DFT results

Task: estimate the GGA-PBEsol result for 4-atom tin cluster on the (111) surface of silicon, each top Si atom capped by one H (most stable cluster geometry obtained, surface reaction not included) (remark: the same calculation in r2SCAN+rVV10 missed its lab check; the intact adatom is only metastable; rests on an intact structure that is metastable against reacting with the surface; the flat form isn't level).
Answer: Eb/n relative to isolated adatoms (positive = attractive) 1.47 eV and detachment energy of one atom to an isolated adatom 2.26 eV